First-principles data

Compound & System & Method & Remark & Total ionization cross section at an incident electron energy of 200 eV [Å²] & Total ionization cross section at an incident electron energy of 500 eV [Å²] & Total ionization cross section at an incident electron energy of 1000 eV [Å²] \\
\hline
gaseous CF3O & name: trifluoromethoxy radical & binary-encounter-Bethe (BEB) theory on G0W0 levels//ωB97X-D3(BJ) & not checked against measurements & 5.79 & 3.89 & 2.50 \\
gaseous BF3(NH3) & name: amminetrifluoroboron & binary-encounter-Bethe (BEB) theory on G0W0 levels//ωB97X-D3(BJ) & not checked against measurements & 7.22 & 4.70 & 2.97 \\
gaseous [InF3]2 & name: indium trifluoride dimer & binary-encounter-Bethe (BEB) theory on G0W0 levels//ωB97X-D3(BJ) & not checked against measurements & 13.4 & 9.10 & 5.88 \\
gaseous WO2F2 & name: difluorodioxotungsten & binary-encounter-Bethe (BEB) theory on G0W0 levels//ωB97X-D3(BJ) & not checked against measurements & 8.20 & 5.32 & 3.36 \\
gaseous SiCl3(OCH2CF3) & name: trichloro(2,2,2-trifluoroethoxy)silane & binary-encounter-Bethe (BEB) theory on G0W0 levels//ωB97X-D3(BJ) & not checked against measurements & 16.7 & 10.2 & 6.30 \\